Relaxed structures from a DFT study of interstitial O near the interface of SiO2 on Si0.75Ge0.25(110) strained to Si

They can include metastable forms and reference structures, such as a clean host or a free molecule. Learned potentials proposed many of the starting structures, and made any amorphous part.

A periodic cell (Ge24H6O74Si128, charge -1, net moment 1 μB), relaxed in r2SCAN:
232
Lattice="10.8886 0 0 0 11.5491 0 -0.1192 0.8476 31.2664" pbc="T T T"
Si 1.494 0.325 0.627
Si 7.93 2.157 0.641
Si 1.509 4.105 0.557
Si 7.963 6.074 0.63
Si 1.464 7.902 0.641
Si 2.863 6.04 0.695
Si 2.727 9.883 0.706
Si 2.898 2.208 0.778
Si 6.679 4.131 0.839
Si 6.708 8.033 0.839
Si 8.073 9.932 0.812
Si 6.628 0.211 0.854
Si 0.002 0.298 2.508
Si 9.492 2.197 2.456
Si 0.013 4.115 2.455
Si 9.491 6.021 2.462
Ge 0.012 7.949 2.559
Si 9.534 9.921 2.626
Si 4.028 6.048 2.723
Si 3.985 9.903 2.695
Si 5.346 0.244 2.785
Si 4.043 2.178 2.791
Ge 5.399 4.119 2.813
Ge 5.395 7.995 2.794
Si 1.235 0.265 4.541
Si 8.161 2.186 4.467
Si 1.281 4.157 4.49
Si 8.198 6.041 4.497
Si 6.783 0.286 4.62
Ge 2.608 2.194 4.649
Si 2.663 6.043 4.61
Si 1.291 7.936 4.604
Ge 2.639 9.894 4.636
Ge 8.182 9.899 4.611
Si 6.858 4.124 4.66
Si 6.821 7.941 4.673
Si 10.852 0.239 6.513
Ge 9.47 2.168 6.483
Ge -0.018 4.151 6.499
Si 4.082 6.04 6.503
Si 9.493 6.084 6.464
Si 10.862 7.972 6.546
Si 5.458 0.252 6.566
Ge 4.078 2.208 6.594
Si 5.473 4.143 6.557
Si 5.433 7.967 6.573
Si 4.081 9.896 6.566
Si 9.514 9.886 6.588
Ge 8.123 6.062 8.424
Ge 1.347 0.268 8.475
Si 6.793 0.264 8.494
Si 2.706 2.22 8.538
Si 8.129 2.189 8.471
Si 1.337 4.105 8.478
Si 6.777 4.101 8.489
Ge 2.718 6.05 8.473
Si 1.34 8.001 8.471
Si 6.751 8.013 8.524
Si 2.742 9.876 8.506
Si 8.152 9.899 8.507
Si 9.499 2.188 10.389
Si -0.004 4.084 10.409
Si 4.088 6.094 10.429
Ge 9.558 6.068 10.397
Si 0.028 8.025 10.432
Si 9.526 9.905 10.417
Si -0.023 11.824 10.446
Si 4.018 2.2 10.47
Ge 5.417 4.124 10.454
Si 5.438 7.993 10.48
Si 4.042 9.867 10.469
Ge 5.416 11.816 10.454
Si 8.144 2.195 12.317
Si 1.336 4.114 12.345
Ge 2.691 6.075 12.349
Si 2.689 2.191 12.405
Si 6.792 4.098 12.4
Ge 8.142 6.056 12.378
Si 1.317 8.028 12.4
Si 6.752 7.999 12.433
Si 2.724 9.904 12.428
Ge 8.173 9.905 12.395
Si 1.355 11.808 12.369
Si 6.784 11.842 12.415
Ge 9.56 2.237 14.229
Si 4.077 2.182 14.315
Si 5.444 4.083 14.322
Si 0.04 4.169 14.294
Ge 4.12 6.073 14.318
Si 9.539 6.066 14.294
Si -0.032 7.982 14.332
Si 5.43 8.047 14.391
Si 4.039 9.934 14.414
Si 9.49 9.872 14.394
Ge 0.029 11.787 14.367
Si 5.437 11.837 14.351
Ge 8.254 2.236 16.245
Si 1.486 4.098 16.157
Si 6.767 4.111 16.247
Ge 8.084 6.088 16.186
Si 2.818 2.169 16.287
Si 2.752 6.032 16.254
Ge 1.31 7.958 16.332
Si 8.075 9.916 16.284
Si 6.818 11.877 16.254
Si 6.668 8.031 16.399
Si 2.679 9.92 16.379
Si 1.366 11.868 16.36
Si 9.53 5.966 18.029
Si 0.199 4.218 18.056
Si 4.159 2.22 18.241
Si 9.689 2.356 18.169
Si 5.482 4.109 18.215
Si 4.038 5.909 18.196
Si 10.699 7.984 18.234
Si 9.441 9.974 18.164
Si 5.726 0.497 18.319
Si -0.038 11.836 18.267
Si 5.262 7.826 18.365
Si 3.74 9.634 18.481
O 4.913 10.714 18.724
H 3.268 2.202 19.442
O 8.687 2.805 19.401
O 8.625 5.547 19.353
O 1.002 4.373 19.51
O 6.832 12.052 19.531
O 6.419 4.131 19.584
O 3.12 5.938 19.568
O 8.626 10.1 19.606
O 0.774 11.603 19.694
O 6.129 7.718 19.786
O 2.747 9.875 19.772
Si 7.995 4.17 19.929
Si 1.902 5.352 20.438
Si 0.158 7.876 20.537
Si 7.572 10.956 20.475
Si 1.551 10.549 20.648
O 1.049 6.597 21.027
H 9.68 7.699 21.059
O 0.671 9.292 21.182
O 6.644 9.847 21.222
Si 6.16 8.298 21.286
O 8.274 4.182 21.496
O 8.262 11.858 21.631
O 2.474 4.511 21.686
O 4.691 8.296 21.992
O 1.915 11.377 21.989
O 7.06 7.331 22.257
O 3.054 2.069 22.533
O 4.939 3.931 22.547
Si 3.34 3.655 22.714
O 6.661 2.018 22.977
Si 8.716 4.622 22.96
O 9.196 6.176 23.049
Si 7.745 0.83 23.069
Si 2.058 0.954 23.145
O 9.941 3.71 23.463
Si 8.132 7.326 23.489
O 0.681 1.669 23.623
Si 6.087 3.401 23.577
Si 4.497 8.364 23.598
O 8.47 8.917 23.693
O 7.343 4.399 23.814
O 7 11.175 23.816
O 9.017 1.276 23.937
O 3.27 9.326 23.969
H 0.43 9.617 24.114
Si 10.219 2.306 24.222
O 4.135 6.886 24.18
O 2.932 4.007 24.251
O 5.87 8.913 24.276
Si 7.259 9.731 24.451
O 2.667 11.785 24.467
O 0.841 9.879 24.941
O 5.342 3.236 25.017
O 7.814 6.886 25.04
Si 2.414 10.26 24.978
Si 3.903 3.783 25.538
Si 3.611 6.7 25.71
O 10.202 2.591 25.821
O 2.009 6.945 25.806
O 7.622 9.955 26.008
O 10.279 7.142 26.111
O 9.031 4.888 26.32
O 4.024 5.233 26.257
Si 8.796 6.49 26.276
O 3.271 2.688 26.524
O 2.89 10.053 26.513
H 6.644 12.264 26.53
O 4.358 7.844 26.564
Si 0.809 7.065 26.884
Si 9.473 3.473 26.97
Si 6.773 10.898 27.036
O 5.33 10.239 27.222
Si 4.071 9.262 27.291
O 8.148 2.797 27.625
O 8.123 7.05 27.63
O 1.366 1.338 27.793
O 1.021 8.34 27.842
O 0.904 5.802 27.874
Si 2.648 2.303 27.951
O 10.467 3.653 28.234
O 7.484 10.897 28.485
O 9.869 12.044 28.561
O 2.179 3.661 28.704
O 9.696 9.441 28.711
O 3.734 1.5 28.848
Si 0.808 4.515 28.821
O 3.836 8.861 28.844
O 7.385 4.951 28.91
Si 7.459 3.352 28.989
Si 7.419 6.55 28.99
Si 0.378 9.196 29.034
Si 0.545 12.141 28.965
O 5.933 2.838 29.065
O 5.908 7.135 29.074
O 1.126 10.634 29.111
Si 8.948 10.822 29.115
Si 4.801 2.073 29.92
Si 4.759 7.978 29.853
O 8.306 2.91 30.309
O 8.31 6.983 30.285
O 0.672 1.345 30.394
O 0.573 4.912 30.369
O 0.516 8.51 30.489
O 3.783 6.971 30.663
O 8.887 10.904 30.721
O 5.516 0.911 30.783
O 5.514 8.999 30.85
H 3.55 10.75 30.83
O 3.997 3.064 30.913
H 5.592 5.023 30.982

A periodic cell (Ge24H6O74Si128, charge -1, net moment 1 μB), relaxed in r2SCAN:
232
Lattice="10.8886 0 0 0 11.5491 0 -0.1192 0.8476 31.2664" pbc="T T T"
Si 1.516 4.114 0.55
Si 1.505 0.333 0.619
Si 7.942 2.171 0.648
Si 7.981 6.086 0.63
Si 1.472 7.912 0.646
Si 2.873 6.05 0.689
Si 2.739 9.892 0.702
Si 2.905 2.218 0.78
Si 6.693 4.146 0.84
Si 6.726 8.045 0.839
Si 8.088 9.946 0.809
Si 6.644 0.224 0.868
Si 0.017 0.31 2.503
Si 9.509 2.21 2.456
Si 0.028 4.129 2.453
Si 9.506 6.035 2.463
Ge 0.028 7.96 2.567
Si 9.553 9.932 2.619
Si 4.038 6.062 2.717
Si 3.999 9.914 2.69
Si 5.353 0.258 2.788
Si 4.051 2.193 2.791
Ge 5.409 4.134 2.81
Ge 5.409 8.007 2.79
Si 1.25 0.278 4.536
Si 8.173 2.201 4.463
Si 1.295 4.172 4.487
Si 8.211 6.055 4.493
Si 6.797 0.3 4.615
Ge 2.621 2.21 4.649
Si 2.678 6.057 4.608
Si 1.307 7.949 4.608
Ge 2.655 9.907 4.632
Ge 8.196 9.912 4.602
Si 6.869 4.138 4.656
Si 6.834 7.954 4.67
Si -0.024 0.252 6.505
Ge 9.485 2.181 6.474
Ge -0.007 4.165 6.493
Si 4.096 6.053 6.501
Si 9.507 6.099 6.461
Si -0.014 7.986 6.545
Si 5.471 0.265 6.559
Ge 4.093 2.221 6.589
Si 5.485 4.157 6.554
Si 5.446 7.979 6.569
Si 4.096 9.907 6.561
Si 9.528 9.899 6.58
Ge 8.137 6.077 8.421
Ge 1.359 0.279 8.466
Si 6.808 0.275 8.483
Si 2.718 2.234 8.528
Si 8.143 2.202 8.459
Si 1.347 4.119 8.474
Si 6.792 4.115 8.485
Ge 2.732 6.061 8.472
Si 1.35 8.011 8.47
Si 6.761 8.025 8.521
Si 2.754 9.886 8.496
Si 8.165 9.909 8.497
Si 9.511 2.198 10.378
Si 0.004 4.098 10.403
Ge 5.435 4.138 10.45
Si 4.099 6.101 10.429
Ge 9.567 6.08 10.396
Si 0.039 8.033 10.431
Si 9.535 9.91 10.407
Si -0.015 11.83 10.433
Ge 5.419 11.823 10.43
Si 4.035 2.215 10.454
Si 5.448 8.001 10.478
Si 4.054 9.873 10.457
Si 8.137 2.191 12.29
Si 1.341 4.12 12.343
Si 1.378 11.818 12.344
Si 2.703 2.204 12.382
Si 6.804 4.109 12.403
Ge 2.705 6.082 12.353
Ge 8.157 6.072 12.382
Si 1.331 8.035 12.399
Si 6.746 7.999 12.444
Si 2.736 9.907 12.415
Ge 8.178 9.902 12.385
Si 6.786 11.84 12.384
Ge 9.541 2.208 14.197
Si 4.08 2.188 14.292
Si -0.008 4.144 14.263
Si 5.447 4.089 14.321
Ge 4.109 6.07 14.345
Si 9.57 6.093 14.29
Ge 0.058 11.793 14.334
Si 5.433 11.837 14.308
Si 0.019 8.007 14.354
Si 5.433 8.052 14.415
Si 4.045 9.94 14.404
Si 9.526 9.887 14.363
Si 1.392 4.024 16.132
Si 2.8 2.164 16.249
Ge 8.229 2.204 16.208
Si 6.806 4.118 16.225
Si 2.643 5.933 16.21
Ge 8.113 6.096 16.173
Si 8.123 9.95 16.245
Si 6.782 11.859 16.223
Si 1.377 11.844 16.339
Ge 1.361 7.974 16.375
Si 6.743 8.071 16.385
Si 2.767 9.945 16.419
Si 9.534 5.954 18.03
Si 9.628 2.307 18.142
Si 0.129 4.154 18.064
Si 4.163 2.303 18.174
Si 5.541 4.172 18.187
Si 3.858 5.745 18.172
Si 10.686 7.982 18.232
Si 9.432 9.984 18.17
Si 5.529 11.978 18.192
O 4.152 7.33 18.336
Si -0.023 11.825 18.254
Si 5.438 8.307 18.401
Si 4.074 10.233 18.403
O 8.629 5.523 19.35
H 3.275 2.282 19.377
O 8.589 2.749 19.353
O 6.512 11.85 19.521
O 0.784 4.237 19.603
O 6.406 4.169 19.604
O 3.098 5.37 19.554
O 8.544 10.139 19.568
O 0.846 11.615 19.645
O 6.233 7.818 19.77
O 3.204 10.468 19.805
Si 7.991 4.146 19.921
Si 1.808 5.147 20.469
Si 0.376 7.917 20.48
Si 7.464 10.944 20.455
Si 1.798 10.701 20.583
O 1.155 6.553 20.92
O 1.192 9.246 20.945
H 9.985 7.946 21.22
Si 6.173 8.287 21.315
O 6.656 9.833 21.323
O 8.342 4.133 21.476
O 8.143 11.952 21.526
O 2.292 4.389 21.802
O 4.684 8.251 21.978
O 1.882 11.46 22.006
O 7.051 7.302 22.274
O 4.883 4.001 22.57
O 3.133 2.05 22.675
Si 3.302 3.654 22.795
Si 8.73 4.646 22.935
Si 7.711 0.887 23.006
O 6.618 2.07 22.971
O 9.211 6.201 23.007
Si 2.059 0.971 23.208
O 9.949 3.768 23.505
Si 8.145 7.332 23.486
Si 6.064 3.464 23.563
Si 4.489 8.358 23.586
O 0.699 1.729 23.658
O 8.461 8.929 23.674
O 9.025 1.321 23.816
O 7.33 4.458 23.756
O 7.024 11.216 23.782
O 3.249 9.31 23.955
Si 10.207 2.336 24.211
O 4.16 6.886 24.202
O 5.858 8.953 24.235
H 0.387 9.542 24.163
O 2.924 4.041 24.33
Si 7.252 9.765 24.412
O 2.606 11.746 24.52
O 5.366 3.295 25.026
O 7.849 6.891 25.038
O 0.819 9.802 24.978
Si 2.386 10.21 24.992
Si 3.931 3.81 25.587
Si 3.651 6.715 25.739
O 10.148 2.557 25.819
O 2.051 6.971 25.84
O 7.6 9.979 25.974
O 10.309 7.124 26.11
O 9.032 4.883 26.325
O 4.057 5.256 26.313
Si 8.821 6.487 26.278
H 6.649 0.746 26.505
O 2.877 10.007 26.521
O 3.332 2.691 26.565
O 4.42 7.862 26.569
Si 0.832 7.058 26.898
Si 9.463 3.463 26.973
Si 6.769 10.929 27.01
O 5.316 10.292 27.214
Si 4.092 9.271 27.294
O 8.139 2.797 27.638
O 8.148 7.053 27.63
O 1.389 1.33 27.787
O 0.929 5.779 27.865
O 1.014 8.32 27.877
Si 2.669 2.293 27.971
O 10.476 3.638 28.224
O 7.492 10.919 28.454
O 9.882 12.052 28.546
O 2.185 3.645 28.723
O 9.691 9.452 28.71
Si 0.814 4.501 28.821
O 3.859 8.87 28.846
O 3.74 1.486 28.88
O 7.395 4.959 28.915
Si 7.458 3.361 28.999
Si 7.44 6.559 28.991
Si 0.368 9.198 29.048
Si 0.557 12.141 28.958
O 5.932 2.851 29.075
O 5.931 7.147 29.078
O 1.127 10.631 29.112
Si 8.949 10.84 29.099
Si 4.812 2.076 29.936
Si 4.779 7.987 29.856
O 8.311 2.918 30.315
O 8.332 6.99 30.286
O 0.681 1.347 30.386
O 0.572 4.91 30.366
O 0.495 8.529 30.511
O 3.801 6.981 30.664
O 8.879 10.932 30.704
O 5.537 0.918 30.795
H 3.56 10.755 30.824
O 4.013 3.073 30.926
O 5.532 9.011 30.851
H 5.609 5.035 30.981

A periodic cell (Ge24H6O74Si128, charge -2), relaxed in r2SCAN:
232
Lattice="10.8886 0 0 0 11.5491 0 -0.1192 0.8476 31.2664" pbc="T T T"
Si 1.488 0.321 0.63
Si 7.925 2.155 0.645
Si 1.502 4.103 0.561
Si 7.959 6.068 0.632
Si 1.459 7.899 0.642
Si 2.859 6.037 0.699
Si 2.724 9.88 0.706
Si 2.892 2.205 0.78
Si 6.672 4.128 0.841
Si 6.703 8.028 0.842
Si 8.067 9.927 0.816
Si 6.623 0.208 0.854
Si 0.005 4.11 2.45
Si -0.004 0.295 2.504
Si 9.486 2.192 2.454
Si 9.485 6.017 2.463
Ge 0.006 7.946 2.557
Si 9.529 9.918 2.624
Si 4.023 6.046 2.725
Si 3.981 9.9 2.691
Si 5.341 0.242 2.784
Si 4.037 2.174 2.788
Ge 5.393 4.116 2.816
Ge 5.389 7.992 2.796
Si 1.227 0.264 4.535
Si 8.162 2.181 4.467
Si 1.273 4.158 4.487
Si 8.194 6.039 4.503
Si 6.781 0.285 4.618
Ge 2.601 2.193 4.645
Si 2.657 6.041 4.615
Si 1.283 7.929 4.604
Ge 2.632 9.891 4.633
Ge 8.177 9.895 4.612
Si 6.858 4.119 4.662
Si 6.815 7.936 4.676
Si 10.851 0.236 6.512
Ge 9.471 2.17 6.488
Ge -0.017 4.154 6.502
Si 4.081 6.038 6.5
Si 9.488 6.083 6.465
Si 10.861 7.968 6.544
Si 5.455 0.249 6.567
Ge 4.076 2.209 6.592
Si 5.473 4.143 6.558
Si 5.429 7.966 6.575
Si 4.077 9.894 6.564
Si 9.513 9.883 6.59
Ge 8.121 6.061 8.427
Ge 1.344 0.27 8.476
Si 6.793 0.264 8.495
Si 2.706 2.22 8.54
Si 8.129 2.19 8.48
Si 1.335 4.103 8.477
Si 6.776 4.101 8.488
Ge 2.716 6.049 8.472
Si 1.339 8.005 8.467
Si 6.751 8.018 8.525
Si 2.742 9.879 8.505
Si 8.153 9.9 8.511
Si 9.502 2.189 10.393
Si 0 4.081 10.411
Si 4.088 6.097 10.434
Ge 9.564 6.07 10.402
Si 0.033 8.028 10.434
Si 9.53 9.908 10.418
Si -0.018 11.828 10.448
Si 4.018 2.199 10.468
Ge 5.417 4.124 10.454
Si 5.437 7.995 10.482
Si 4.042 9.869 10.463
Ge 5.418 11.818 10.454
Si 8.149 2.196 12.322
Si 1.338 4.117 12.348
Si 2.693 2.193 12.406
Si 6.796 4.102 12.4
Ge 2.693 6.079 12.355
Ge 8.146 6.061 12.384
Si 1.318 8.031 12.397
Si 6.752 8 12.432
Si 2.728 9.902 12.425
Ge 8.175 9.906 12.398
Si 1.36 11.809 12.37
Si 6.786 11.847 12.416
Ge 9.567 2.238 14.24
Si 4.083 2.188 14.32
Si 5.451 4.09 14.321
Si 0.046 4.174 14.298
Ge 4.126 6.079 14.32
Si 9.548 6.071 14.293
Si -0.025 7.99 14.327
Si 5.434 8.056 14.391
Si 4.038 9.94 14.413
Si 9.496 9.878 14.394
Ge 0.04 11.787 14.376
Si 5.44 11.839 14.354
Si 1.494 4.105 16.156
Si 6.778 4.119 16.242
Ge 8.096 6.095 16.189
Si 2.826 2.177 16.295
Ge 8.253 2.235 16.256
Si 2.758 6.039 16.26
Ge 1.319 7.969 16.332
Si 8.085 9.921 16.286
Si 6.815 11.871 16.259
Si 6.679 8.039 16.399
Si 2.692 9.929 16.386
Si 1.377 11.875 16.369
Si 9.542 5.97 18.03
Si 0.208 4.221 18.052
Si 4.172 2.24 18.24
Si 9.698 2.36 18.169
Si 5.493 4.128 18.207
Si 4.044 5.926 18.197
Si 10.713 7.987 18.238
Si 9.454 9.975 18.162
Si 5.725 0.504 18.323
Si -0.028 11.84 18.268
Si 5.271 7.843 18.359
Si 3.738 9.645 18.492
O 4.876 10.757 18.771
O 8.702 2.808 19.412
O 8.647 5.551 19.364
H 3.293 2.218 19.451
O 1.009 4.384 19.511
O 6.841 12.048 19.531
O 6.431 4.144 19.579
O 3.143 5.938 19.585
O 8.64 10.1 19.61
O 0.774 11.603 19.706
O 6.139 7.72 19.784
O 2.738 9.854 19.789
Si 8.006 4.175 19.926
Si 1.911 5.359 20.437
Si 0.158 7.876 20.538
Si 7.582 10.954 20.471
Si 1.545 10.543 20.654
O 1.061 6.604 21.033
H 9.685 7.688 21.071
O 0.658 9.293 21.198
O 6.657 9.846 21.227
Si 6.169 8.298 21.281
O 8.266 4.183 21.499
O 8.267 11.857 21.633
O 2.472 4.513 21.69
O 4.7 8.296 21.991
O 1.913 11.37 21.998
O 7.064 7.329 22.257
O 3.052 2.068 22.536
O 4.939 3.927 22.549
Si 3.338 3.654 22.712
O 6.659 2.012 22.982
Si 8.715 4.618 22.96
Si 7.746 0.826 23.069
Si 2.056 0.952 23.146
O 9.198 6.17 23.056
O 9.939 3.705 23.463
Si 8.134 7.323 23.488
O 0.68 1.666 23.63
Si 6.087 3.398 23.578
Si 4.504 8.362 23.594
O 8.475 8.913 23.695
O 7.343 4.393 23.819
O 7.001 11.171 23.817
O 9.014 1.273 23.942
O 3.281 9.329 23.968
H 0.45 9.61 24.086
Si 10.216 2.303 24.224
O 2.931 4.006 24.25
O 4.135 6.885 24.176
O 5.875 8.907 24.279
Si 7.264 9.727 24.45
O 2.668 11.786 24.471
O 0.846 9.873 24.921
O 5.34 3.234 25.018
O 7.81 6.884 25.039
Si 2.418 10.259 24.973
Si 3.9 3.78 25.537
Si 3.607 6.698 25.705
O 10.199 2.59 25.823
O 2.005 6.942 25.797
O 7.627 9.952 26.006
O 10.274 7.138 26.106
O 9.026 4.886 26.319
O 4.02 5.231 26.254
Si 8.791 6.488 26.276
O 3.268 2.684 26.519
O 2.886 10.049 26.51
H 6.645 12.258 26.527
O 4.352 7.841 26.559
Si 0.806 7.061 26.878
Si 9.467 3.471 26.972
Si 6.774 10.893 27.033
O 5.328 10.235 27.209
Si 4.069 9.259 27.288
O 8.142 2.793 27.624
O 8.117 7.049 27.628
O 1.36 1.334 27.785
O 1.017 8.337 27.833
Si 2.644 2.296 27.948
O 0.904 5.795 27.862
O 10.462 3.653 28.234
O 7.482 10.889 28.482
O 9.866 12.037 28.559
O 2.176 3.658 28.693
O 9.695 9.437 28.706
O 3.73 1.493 28.839
Si 0.807 4.514 28.819
O 3.835 8.861 28.84
O 7.375 4.948 28.895
Si 7.448 3.349 28.988
Si 7.41 6.547 28.989
Si 0.378 9.191 29.03
Si 0.543 12.137 28.962
O 5.922 2.836 29.055
O 5.897 7.131 29.065
O 1.125 10.629 29.097
Si 8.946 10.815 29.116
Si 4.794 2.07 29.917
Si 4.753 7.974 29.854
O 8.295 2.91 30.305
O 8.3 6.979 30.28
O 0.675 1.341 30.386
O 0.576 4.915 30.362
O 0.522 8.503 30.48
O 3.772 6.969 30.657
O 8.881 10.896 30.719
O 5.513 0.909 30.776
O 5.514 8.993 30.844
H 3.537 10.747 30.821
O 3.983 3.06 30.901
H 5.591 5.02 30.979

A periodic cell (Ge24H6O74Si128, charge -2), relaxed in r2SCAN:
232
Lattice="10.8886 0 0 0 11.5491 0 -0.1192 0.8476 31.2664" pbc="T T T"
Si 1.5 0.334 0.622
Si 1.511 4.117 0.554
Si 7.977 6.086 0.631
Si 1.468 7.915 0.647
Si 7.937 2.174 0.652
Si 2.869 6.052 0.693
Si 2.737 9.894 0.701
Si 2.9 2.221 0.782
Si 6.687 4.148 0.842
Si 6.722 8.046 0.841
Si 8.083 9.947 0.812
Si 6.64 0.225 0.868
Si 0.02 4.129 2.448
Si 0.012 0.312 2.5
Si 9.504 2.211 2.454
Si 9.501 6.036 2.462
Ge 0.024 7.962 2.564
Si 9.548 9.934 2.617
Si 4.034 6.065 2.72
Si 3.996 9.917 2.685
Si 5.35 0.261 2.787
Si 4.047 2.194 2.789
Ge 5.404 4.135 2.813
Ge 5.404 8.009 2.79
Si 1.244 0.282 4.529
Si 8.174 2.201 4.463
Si 1.288 4.179 4.484
Si 8.209 6.059 4.499
Si 6.795 0.303 4.614
Ge 2.614 2.213 4.646
Si 2.674 6.06 4.612
Si 1.3 7.947 4.608
Ge 2.649 9.908 4.628
Ge 8.192 9.912 4.603
Si 6.87 4.139 4.658
Si 6.829 7.953 4.672
Si -0.024 0.253 6.503
Ge 9.488 2.187 6.478
Ge -0.006 4.173 6.496
Si 4.097 6.055 6.498
Si 9.502 6.103 6.461
Si -0.014 7.987 6.543
Si 5.469 0.265 6.56
Ge 4.093 2.226 6.587
Si 5.487 4.161 6.555
Si 5.443 7.981 6.569
Si 4.093 9.909 6.559
Si 9.528 9.9 6.582
Ge 8.136 6.08 8.425
Ge 1.358 0.282 8.465
Si 6.808 0.278 8.483
Si 2.719 2.237 8.528
Si 8.144 2.206 8.464
Si 1.346 4.12 8.473
Si 6.792 4.118 8.484
Ge 2.732 6.064 8.472
Si 1.351 8.018 8.466
Si 6.761 8.034 8.519
Si 2.756 9.891 8.494
Si 8.168 9.914 8.499
Si -0.011 0.285 10.433
Si 9.514 2.2 10.378
Si 0.007 4.098 10.403
Ge 5.434 4.14 10.448
Si 4.102 6.108 10.434
Ge 9.574 6.085 10.402
Si 0.045 8.037 10.433
Si 4.056 9.879 10.45
Si 9.54 9.914 10.406
Ge 5.423 11.827 10.43
Si 4.036 2.217 10.451
Si 5.45 8.007 10.478
Si 8.141 2.192 12.292
Si 1.345 4.126 12.342
Si 1.384 11.819 12.344
Si 2.707 2.207 12.382
Si 6.808 4.112 12.401
Ge 2.709 6.087 12.357
Ge 8.16 6.077 12.385
Si 1.332 8.038 12.397
Si 6.745 8.001 12.442
Si 2.742 9.906 12.412
Ge 8.18 9.904 12.385
Si 6.787 11.844 12.386
Ge 9.551 2.21 14.199
Si 4.086 2.191 14.296
Si -0.002 4.149 14.261
Si 5.452 4.093 14.32
Ge 4.114 6.074 14.346
Si 9.577 6.097 14.286
Si 0.024 8.013 14.348
Ge 0.066 11.791 14.338
Si 5.436 11.837 14.314
Si 5.435 8.057 14.412
Si 4.044 9.943 14.407
Si 9.529 9.891 14.365
Si 1.397 4.027 16.128
Ge 8.235 2.206 16.209
Si 6.814 4.121 16.221
Si 2.647 5.935 16.215
Ge 8.121 6.101 16.174
Si 8.129 9.951 16.248
Si 6.785 11.858 16.229
Si 2.804 2.167 16.253
Si 1.384 11.845 16.344
Ge 1.366 7.979 16.375
Si 6.748 8.076 16.383
Si 2.774 9.95 16.425
Si 9.544 5.954 18.03
Si 9.637 2.308 18.139
Si 0.136 4.155 18.059
Si 4.168 2.304 18.174
Si 5.548 4.171 18.181
Si 3.864 5.743 18.172
Si 10.694 7.983 18.236
Si 9.441 9.984 18.168
Si 5.531 11.976 18.193
O 4.168 7.324 18.347
Si -0.016 11.825 18.252
Si 5.446 8.312 18.392
Si 4.076 10.232 18.406
H 3.29 2.284 19.386
O 8.603 2.747 19.359
O 8.646 5.522 19.358
O 6.511 11.851 19.531
O 0.79 4.241 19.603
O 6.416 4.17 19.601
O 3.114 5.368 19.564
O 8.552 10.143 19.571
O 0.847 11.616 19.652
O 6.247 7.829 19.767
O 3.211 10.466 19.82
Si 8 4.146 19.916
Si 1.814 5.152 20.464
Si 0.38 7.919 20.479
Si 7.471 10.947 20.454
Si 1.801 10.701 20.584
O 1.165 6.558 20.923
O 1.191 9.249 20.958
H 9.995 7.942 21.231
Si 6.181 8.292 21.309
O 6.67 9.835 21.333
O 8.336 4.131 21.478
O 8.149 11.954 21.53
O 2.291 4.393 21.804
O 4.692 8.255 21.976
O 1.881 11.46 22.013
O 7.053 7.303 22.274
O 4.885 4.002 22.571
O 3.133 2.053 22.677
Si 3.302 3.658 22.792
Si 8.729 4.645 22.932
Si 7.713 0.888 23.006
O 6.617 2.068 22.977
O 9.213 6.199 23.009
Si 2.06 0.973 23.208
O 9.95 3.768 23.505
Si 8.147 7.332 23.483
Si 6.065 3.464 23.564
Si 4.495 8.36 23.581
O 0.701 1.73 23.666
O 8.466 8.928 23.676
O 9.025 1.323 23.821
O 7.332 4.456 23.759
O 7.027 11.217 23.787
O 3.257 9.314 23.952
H 0.405 9.538 24.138
Si 10.207 2.338 24.213
O 4.16 6.888 24.197
O 5.862 8.953 24.237
O 2.925 4.045 24.328
Si 7.256 9.764 24.411
O 2.612 11.75 24.521
O 5.365 3.298 25.027
O 7.846 6.891 25.035
O 0.823 9.804 24.959
Si 2.39 10.213 24.986
Si 3.929 3.812 25.585
Si 3.647 6.717 25.733
O 10.146 2.561 25.821
O 2.047 6.972 25.83
O 7.603 9.977 25.974
O 10.304 7.126 26.105
O 9.029 4.885 26.325
O 4.053 5.259 26.31
Si 8.816 6.489 26.277
H 6.65 0.744 26.5
O 2.876 10.008 26.516
O 3.329 2.691 26.559
O 4.415 7.863 26.564
Si 0.828 7.06 26.892
Si 9.459 3.465 26.976
Si 6.77 10.927 27.008
O 5.316 10.29 27.205
Si 4.09 9.272 27.292
O 8.135 2.799 27.637
O 8.141 7.056 27.627
O 1.385 1.332 27.779
O 0.926 5.778 27.854
O 1.011 8.323 27.866
Si 2.667 2.293 27.966
O 10.473 3.643 28.224
O 7.491 10.919 28.451
O 9.88 12.053 28.544
O 2.183 3.648 28.711
O 9.691 9.454 28.705
Si 0.814 4.504 28.819
O 3.857 8.872 28.842
O 3.738 1.485 28.871
O 7.388 4.961 28.901
Si 7.45 3.363 28.998
Si 7.431 6.56 28.989
Si 0.368 9.199 29.043
Si 0.556 12.143 28.955
O 5.923 2.854 29.066
O 5.921 7.147 29.067
O 1.127 10.632 29.098
Si 8.947 10.84 29.1
Si 4.806 2.078 29.934
Si 4.774 7.987 29.856
O 8.302 2.922 30.312
O 8.322 6.992 30.28
O 0.686 1.35 30.379
O 0.576 4.918 30.359
O 0.501 8.527 30.501
O 3.792 6.983 30.658
O 8.874 10.93 30.702
O 5.535 0.922 30.788
O 5.533 9.011 30.843
H 3.548 10.756 30.814
O 4 3.075 30.914
H 5.608 5.037 30.978
